At the SevenNet-l3i5 (machine-learned potential) level, the point defect Si_P in hexagonal BiPO₄ (P3₁21, No. 152) (sublattice concentration 1/6) shows a ΔE_sub of 0.79 eV.